Computed values

rutile SnO$_2$ in P4$_2$/mnm, Ba atom occupying a Sn lattice site ($\mathrm{Ba_{Sn}}$) / DD-RSH-CAM / shortest Ba–O separation, defect charge +2 2.28 Å / Δr(Ba) from the lattice site, q = +2 0.65 Å / shortest Ba–O separation, defect charge 0 2.37 Å / Δr(Ba) from the lattice site, q = 0 0.37 Å / shortest Ba–O separation, defect charge -1 2.36 Å / Δr(Ba) from the lattice site, q = -1 0.39 Å
β-Ga$_2$O$_3$, Ba atom occupying a Ga lattice site ($\mathrm{Ba_{Ga}}$), Wyckoff letter i, multiplicity 4, bonded to 4 O, mean bond length 1.85 Å / HSE06 / shortest Ba–O separation, defect charge +2 2.44 Å / Δr(Ba) from the lattice site, q = +2 1.06 Å / shortest Ba–O separation, defect charge -1 2.31 Å / Δr(Ba) from the lattice site, q = -1 0.11 Å